Calculations on TaAl (Cmmm, #65) with r2SCAN yield a plasma energy ħω_p of 5.25 eV, a Fermi velocity v_F (rms) of 7.16 ×10⁵ m/s, a resistivity–mean free path product (ρλ) of 13.7 ×10⁻¹⁶ Ω m², a minimum plasma frequency of 4.42 eV, a maximum Drude plasma frequency of 6.16 eV and a ρλ along the most favorable axis of 10.5 ×10⁻¹⁶ Ω m².